Computed values

compound & space group & system & theory & remark & result \\
\hline
La$_4$Ir$_3$Cu & Pmm2, #25 & - & MS-PBEl & - & density of states within about 0.4 eV of the Fermi energy 0.557 states/eV per atom \\
LaYBC$_2$ & I4mm, #107 & (100) facet, 7.5 Å film & r²SCAN & doubtful: the cells may differ in a second way, such as a distortion that only some of them made, so their differences needn't come from the stated change & surface formation energy 1.40 J m⁻² \\
NaBaGaF$_6$ & P312, #149 & Pb incorporated on the Na sublattice, 1 in 6 & HSE & - & computed largest energy gap near the Fermi level 4.884 eV; computed highest occupied to lowest unoccupied eigenvalue gap 1.662 eV; net μ$_{spin}$ per cell 1 μB; maximum site-projected spin moment 0.206 μB \\
Cu$_4$Hg$_2$SnGeS$_8$ & Amm2, #38 & - & PET-OMat-S (machine-learned potential) & - & atomic volume 21.1 Å³/atom \\
Ba3SiCl2 & Immm & (100) surface, 7.0 Å film & r²SCAN & - & mean distance to the closest neighbouring atom 3.105 Å; slab thickness d between the centres of the outermost atoms 4.894 Å; shortest interatomic distance 2.477 Å \\
Ti$_5$Si & R32, #155 & - & r²SCAN & - & cell length a 5.033 Å; c-axis lattice parameter 13.27 Å \\
Ge$_5$S$_2$Se$_2$Te & Cm, #8 & (010) facet, 3.9 Å film & rev-vdW-DF2 & - & valence band maximum below the vacuum level 4.92 eV \\
pyrite-type PbO$_2$ & Pa$\bar{3}$, #205 & Al incorporated on the Pb sublattice, 1 in 16 & GGA-PBEsol & - & computed highest occupied to lowest unoccupied eigenvalue gap 0.000 eV \\
MgHgZn$_4$S$_6$ & P3m1, #156 & - & HSE & - & computed largest energy gap near the Fermi level 2.061 eV; computed highest occupied to lowest unoccupied eigenvalue gap 2.061 eV \\
β-CuI & P$\bar{3}$m1, #164 & ultrathin sheet, 3 layers & PET-OMat-S+D3(BJ) (machine-learned potential) & - & cleavage energy E$_{cl}$ 0.39 J m⁻² \\
FeGa3 & P42/mnm & Bi substituting for Fe, 1 in 8 & r²SCAN & - & avg. dopant–NN distance (9 neighbors) 3.094 Å; ΔV$_{atom}$/V$_{atom}$ 8.277 % \\
La$_2$WO$_6$ & P2$_1$/c, #14 & - & HSE & - & cell length a 5.638 Å; lattice parameter b 6.109 Å; c-axis lattice parameter 9.480 Å; β (conventional cell) 121.0 degrees \\
Ti$_3$AuAl$_2$ & P4/mmm, #123 & - & EAM (force field) & - & lowest zone-center optical phonon frequency (negative if imaginary) 50.63 cm^-1 \\
cubic quadruple perovskite Mn$_7$CdO$_{12}$ & - & - & GGA-PBEsol & - & density of states within about 0.4 eV of the Fermi energy 0.353 states/eV per atom; spin polarization ratio near the Fermi energy -2.08 %; maximum site-projected spin moment 3.401 μB \\
La$_3$Pt$_4$Zn$_4$ & C2/m, #12 & neutral La-on-Pt antisite (next to 2 Zn), 33-atom cell, from the pure elements & r²SCAN & - & formation enthalpy 3.47 eV \\
Sc$_3$IrGa$_2$Al$_3$ & P$\bar{6}$2m, #189 & - & GGA-PBEsol & - & E$_f$ -0.81 eV atom⁻¹ \\
HfZr$_2$Zn$_3$ & P4/mmm, #123 & neutral Zr-on-Hf antisite, 24-atom cell & r²SCAN & - & average outward displacement of the defect's nearest neighbors 0.026 Å; maximum host-atom displacement 0.026 Å \\
CdZn2SeTe2 & I-4m2 & (100) surface, 10.7 Å film & r²SCAN+D4 & - & computed electronic band gap 1.71 eV \\
Mg3V2O8 & R-3m & - & MS2 & doubtful: it includes the strain energy of another functional's geometry & E$_f$ -2.69 eV atom⁻¹ \\
Rb$_2$CdCl$_2$Br$_2$ & I4/mmm, #139 & (001) facet, 8.4 Å film & HSE & - & computed electronic band gap 4.14 eV \\
LiCaCoH$_6$ & F$\bar{4}$3m, #216 & (110) facet, 4.7 Å film & HSE & - & surface formation energy 0.53 J m⁻² \\
Cs$_4$Au$_2$AsSb & Amm2, #38 & neutral Au-on-Sb antisite, 32-atom cell, from the pure elements & r²SCAN & - & formation enthalpy 1.98 eV \\
Hf$_2$Zr$_2$MoC$_5$ & R3m, #160 & neutral C vacancy (site 4 of 5), 30-atom cell, from the pure elements & r²SCAN & - & formation enthalpy -0.40 eV \\
InGaSb$_2$ & I$\bar{4}$2d, #122 & (110) facet, 6.7 Å film & WC & doubtful: it includes the strain energy of another functional's geometry & surface formation energy 0.54 J m⁻² \\
MgHfBi & I4/mmm, #139 & Cd incorporated on the Mg sublattice, 10% Cd & r²SCAN & - & density of states within about 0.4 eV of the Fermi energy 0.414 states/eV per atom \\
Y$_3$Zn & P4/mmm, #123 & Ga incorporated on the Zn sublattice, 1 in 8 & HISS & - & density of states within about 0.4 eV of the Fermi energy 0.888 states/eV per atom \\
Nb$_6$WPd & I4/mmm, #139 & (100) facet, 11.4 Å film & HSE12 & - & work function Φ 4.35 eV \\
Ta$_3$Nb$_8$ & C2/m, #12 & (001) facet, 12.4 Å film & SOGGA & - & computed electronic band gap 0.00 eV \\
BaAgSbSe$_3$ & P2$_1$/m, #11 & (010) facet, 8.5 Å film & HSE & - & computed smallest valence-to-conduction band gap at the same k-point 1.783 eV \\
Cd2HgSe2Te & Cm & (010) surface, 8.8 Å film & HISS & - & conduction band minimum below the vacuum level 4.06 eV \\
In$_2$Ga$_3$AsSb$_4$ & Imm2, #44 & (010) facet, 4.4 Å film & HISS & - & conduction band minimum below the vacuum level 4.00 eV \\
stannite Cu$_2$HgSnSe$_4$ & I$\bar{4}$2m, #121 & Nb incorporated on the Sn sublattice, 1 in 4 & MACE-MPA-0 (machine-learned potential) & - & ΔE$_{sub}$ -0.18 eV \\